First-principles data

rVV10 predicts that a (001)-oriented surface of CoIr (space group I41/amd) (7.4 Å thick) has a density of states N(E) averaged over approximately EF ± 0.2 eV of 1.655 states/eV per atom, a spin polarization P close to the Fermi level of -7.81 % and a largest single-site spin moment (m_max) of 1.319 μ_B. PET-OMAD-S (machine-learned potential) predicts that C2Cu2N2SSe (space group Cm) has a transverse elastic wave velocity in the polycrystal of 2.169 km s⁻¹ and a Debye temperature (elastic) of 278.2 K. GGA-PBEsol gives a (100)-oriented surface of In8Zn (space group I4/mmm) (9.9 Å thick) (remark: doubtful) a density of states N(E) averaged over approximately EF ± 0.2 eV of 0.477 states/eV per atom. r2SCAN+D3(BJ)-ATM gives the (100) surface of Sr2Pt2In (space group C2/c) (19.9 Å film) an E_vac − EF of 2.81 eV. PBEsol+DMFT predicts that CoNiB2 (space group C2/m) has a largest long-lived d-shell local moment in the paramagnetic state of 0.167 μ_B, a maximum instantaneous local moment of a d shell of 1.415 μ_B and a quasiparticle mass renormalisation of 1.289. r2SCAN+SOC gives a (11-20)-oriented surface of AlGa2Pt2 (space group P-3m1) (12.7 Å thick) a density of states N(E) averaged over approximately EF ± 0.2 eV of 0.282 states/eV per atom. HSE06+D3(BJ) gives a magnesium-for-tungsten substitution in 2H-S2W (1/8 substitution) (remark: doubtful: the moment doesn't fit the electron count, so bands are partly filled on this k-mesh) a theoretical HOMO-LUMO energy gap ΔEHL of 0.000 eV, a net spin magnetic moment per cell of 1 μ_B and a largest single-site spin moment (m_max) of 0.258 μ_B. GGA-PBEsol predicts that AgLa2P4Pd3 (space group P-4m2) has a bulk modulus B of 131 GPa. r²SCAN gives a nickel-for-copper substitution (site 2 of 2) in Ag2Co3Cu2 (space group R3m) (25% Ni-doped) a length of lattice vector a of 2.632 Å, a c lattice constant of 45.31 Å, a mean distance between the dopant and its 12 nearest neighbours of 2.612 Å and a ΔV/V (per-atom volumes) of -0.627 %. GGA-PBEsol predicts that a tin-for-aluminum substitution (next to 6 Al, 3 Ta and 3 Ti) in Al2C3Ta2Ti3 (space group R3m) (1/8 substitution) has a substitution energy of -0.02 eV. r²SCAN predicts that a (0001) film of Ni3Ta (~13 Å thick, outermost Ni replaced by Fe) has an E_vac − EF of 5.36 eV. r2SCAN+D3(BJ) gives a neutral S vacancy (next to 2 Nb and 1 Ta) in Ta2NbMoS8 (space group Pmm2) (24-atom cell) a mean outward displacement of first-shell atoms from the defect site of 0.184 Å and a maximum displacement of a host atom from its unrelaxed position of 0.424 Å. r²SCAN gives the (110) surface of Zr2Al3 (space group P4/m) (9.4 Å film) a density of states N(E) averaged over approximately EF ± 0.2 eV of 0.696 states/eV per atom. HSE06@PBE gives a neutral native silicon interstitial in beta-N4Si3 (28-atom simulation cell) a theoretical widest DOS gap near the Fermi level EF of 2.050 eV and a theoretical HOMO-LUMO energy gap ΔEHL of 1.940 eV. In experiments on undoped N4Si3 (amorphous), the band gap is 5.0 eV (approximate value). MACE-MPA-0 (machine-learned potential) predicts that AlAuCuMn (space group F-43m) has a mean atomic volume of 14.8 Å^3/atom. PET-OMat-S (machine-learned potential) predicts that HfZrTa2Nb2 (space group Cm) has an energy relative to the composition-weighted average of HfTaNb and ZrTaNb in their P3m1 forms of 0.302 meV atom⁻¹. r2SCAN+rVV10 predicts that a chromium-for-aluminum substitution in zinc-blende AlN (1/27 substitution) has a net spin magnetic moment per cell of 3 μ_B and a largest single-site spin moment (m_max) of 2.393 μ_B. MS-B86bl gives C substituting for B in Sc2Rh5CuB2 (space group P4/mbm) (1 in 8) (remark: doubtful: it includes the strain energy of another functional's geometry) a substitution energy of 1.87 eV. r2SCAN+rVV10 gives a thallium-for-germanium substitution in hexagonal GeSb4Te7 (space group P-3m1) (1/4 substitution) a length of lattice vector a of 4.283 Å, a c lattice constant of 23.98 Å, a mean distance between the dopant and its 6 nearest neighbours of 3.133 Å and a ΔV/V (per-atom volumes) of 0.108 %. HSE predicts that a neutral gold vacancy (site 2 of 2) in AuO3Sc (space group Cmmm) (30-atom simulation cell) has a theoretical widest DOS gap near the Fermi level EF of 2.124 eV, a theoretical HOMO-LUMO energy gap ΔEHL of 2.124 eV, a net spin magnetic moment per cell of 1 μ_B and a largest single-site spin moment (m_max) of 0.559 μ_B. HISS+SOC predicts that a (100)-oriented surface of Al5P4Sb (space group I-4) (8.8 Å thick) has a conduction band minimum below the vacuum level of 4.40 eV. PBEsol+DMFT gives Fe2NiSn3 (space group Cmmm) a largest long-lived d-shell local moment in the paramagnetic state of 1.102 μ_B, a maximum instantaneous local moment of a d shell of 1.977 μ_B and a quasiparticle mass renormalisation of 2.789. HSE predicts that CdMg4Se6Zn (space group P2/m) has a theoretical widest DOS gap near the Fermi level EF of 1.505 eV and a theoretical HOMO-LUMO energy gap ΔEHL of 1.505 eV. GGA-PBEsol gives AgCaCuSi2 (space group I-4m2) a mean atomic volume of 17.2 Å^3/atom.